DFT results

crystal	space group	system	functional	remark	result
MgLa2HfO6	R-3, rhombohedral	-	MACE-MPA-0 (machine-learned potential)	without LO-TO splitting	ω_max(Γ) 685 cm⁻¹
NiAs-type titanium monosulphide	-	-	DFT-HSE06	-	lowest ω_opt(Γ) (< 0 if imaginary) 259.7 cm⁻¹
TiSi2O6	C2, monoclinic	[001]–[010] shear strain: +3.6%	DFT (LDA)	-	E(ε) − E(0) 0.736 meV atom⁻¹; shearing stress 0.526 GPa
MgPb3Se2Te2	R3m, rhombohedral	(10-10) biaxial strain, ε∥ = -3%, ε⊥ = 0	DFT-HSE06	-	theoretical direct band gap 0.909 eV; E(ε) − E(0) 19.90 meV atom⁻¹; mean biaxial stress (tension positive) -3.867 GPa
titanium(III) phosphide (TiP)	Fm-3m, cubic	constrained to the ScP lattice	BLYP	-	bulk modulus 50 GPa
GaAlP2	P3m1	+1% biaxial strain in the (0001) plane	DFT-PBEsol	-	strain along the (0001) plane normal -0.441 %
BaPtCdGa2	I-4m2, tetragonal	under uniaxial strain of -2.25% in the [110] direction, other dimensions fixed	DFT (LDA)	-	DOS near EF (about ±0.2 eV) 0.647 states/eV per atom
iron triiodide (FeI3)	P-31m, trigonal	-	DFT (LDA)	-	largest atomic spin magnetic moment 2.788 μB
HfTi3CrC5	R3m, rhombohedral	ε_biax = -0.75% in the (0001) plane	SCAN+rVV10	-	DOS near EF (about ±0.2 eV) 0.269 states/eV per atom; E(ε) − E(0) 2.167 meV atom⁻¹; mean biaxial stress (tension positive) -4.367 GPa
Ti2Co3Cu	R-3m, rhombohedral	-	AM05	-	DOS near EF (about ±0.2 eV) 1.613 states/eV per atom; spin polarization around the Fermi energy -42.13 %; largest atomic spin magnetic moment 0.866 μB
AgSe	I4/m, tetragonal	-	N12	-	DOS near EF (about ±0.2 eV) 0.331 states/eV per atom
Ir4Al5	P-1	-	MACE-MPA-0 (machine-learned potential)	without LO-TO splitting	ω_max(Γ) 334 cm⁻¹
TaMoAuAl5	Pmm2, orthorhombic	ε_biax = +0.5% in the (100) plane	r2SCAN+SOC	-	DOS near EF (about ±0.2 eV) 0.277 states/eV per atom
Zr2Hf2S7Se	Cm, monoclinic	-	DFT-HSE06	-	theoretical VBM–CBM gap 1.1 eV
WFe4	I4/m, tetragonal	-	rev-vdW-DF2	doubtful: it includes the strain energy of another functional's geometry	formation energy from the elements 0.1 eV per atom
In7GaN5Sb3	R3m, rhombohedral	-	PET-MAD-S 1.6 (machine-learned potential)	-	formation energy from the elements 0.1 eV per atom
Mn2CoGe	F-43m, cubic	at a pressure of 4 GPa	DFT (LDA)	-	theoretical VBM–CBM gap 0.0 eV
Ir6CdAl5	Cmmm, orthorhombic	-	DFT (LDA)	doubtful: it includes the strain energy of another functional's geometry	formation energy from the elements -0.7 eV per atom
barium cuprate (BaCuO2)	Cmmm, orthorhombic	uniaxial strain ∥ [010]: +1.6%	HSE12s	-	cell volume per atom 15 Å³ per atom
RbHgTlCl6	P312	-	r2SCAN+SOC	doubtful: it includes the strain energy of another functional's geometry	formation energy from the elements -1.1 eV per atom
Al3AuO6	P-1, triclinic	at a pressure of 6 GPa	DFT-PBEsol	-	cell volume per atom 10 Å³ per atom
Cs2InCl5	P4/mmm	-	SevenNet-l3i5 (machine-learned potential)	-	cell volume per atom 38 Å³ per atom
Mn2IrCo2PtAl2	P-4m2, tetragonal	-	DFT (LDA)	doubtful: it includes the strain energy of another functional's geometry	formation energy from the elements -0.4 eV per atom
SrSnTi2O6	R3, rhombohedral	at a pressure of 4 GPa	HSE06+BSE	-	binding energy of the first direct exciton 0.455 eV; lowest dipole-allowed exciton energy 2.735 eV; n_BSE(589 nm) 2.553